Calculated properties

With r2SCAN+rVV10, we obtain for La₆RhSb₂ (P6̄2m) a spin contribution to the total magnetic moment with SOC of 1.31 μB per formula unit.

Calculations on Sc₅Mg₄Hf (P4/mmm) with r2SCAN yield a DOS at E_F with SOC of 0.83 per eV per atom and a cohesive energy per atom with spin-orbit coupling (SOC) of 3.31 eV atom⁻¹.

Calculations on LaCrTiO₆ (P3̄1c) with r2SCAN+U yield a Curie point temperature of 36 K, a MFA critical temperature T_c of 45 K, a Weiss temperature θ_W of 45 K, a spin-wave bandwidth of 31 meV, a spin wave stiffness D of 117 meV Å² and an exchange stiffness constant A_ex of 0.41 pJ/m.

With r2SCAN, we obtain for Sr3Pd4Ge2 (C2/m) a volume-normalized absorption cross section of a small nanosphere in water (400–700 nm) of 26 μm²/μm³ and a volume-normalized absorption cross section of a small nanosphere in water (700–1350 nm) of 7.0 μm²/μm³.

With r2SCAN, we obtain for SrAu₂F₈ (I4̄) an energy above the convex hull of 0.0 meV per atom, an energy of cohesion of 3.51 eV atom⁻¹, a crystallographic density D_x of 6.30 g/cm^3 and a formation energy per atom including spin-orbit coupling of -2.106 eV atom⁻¹.

With r2SCAN shifted to the HSE06 gap + spin-orbit coupling, we obtain for CaBi₂F₈ (I4/mmm) an ordinary refractive index at 589 nm of 1.74 and a refractive index along the c axis at 589 nm of 1.71.

With r2SCAN, we obtain for LiRh₂Be₂ (P4/mbm) a reflection dip wavelength λ_dip of 500 nm and a reflectivity at the dip wavelength of 45 %.

With r2SCAN, we obtain for Ag₅Zn₂Sn (I4/mmm) an ε_1 at 633 nm of -19 and an imaginary part of the dielectric function at 633 nm of 10.

With r2SCAN, we obtain for Mg₅WIr₆ (Immm) a DOS at E_F with SOC of 0.31 per eV per atom and a cohesive energy per atom with spin-orbit coupling (SOC) of 4.94 eV atom⁻¹.

With r2SCAN, we obtain for Co₃PtN (Pm3̄m) a 450 nm reflectance of 50 %, a 550 nm reflectance of 57 %, a 633 nm reflectance of 57 % and a 650 nm reflectance of 58 %.

With r2SCAN, we obtain for Y₂RhPd (P4/mmm) a density of states at the Fermi energy of 0.48 per eV per atom.

Calculations on NdNi₂Sb₂ (I4/mmm) with r2SCAN yield a density of states at the Fermi energy of 0.35 per eV per atom.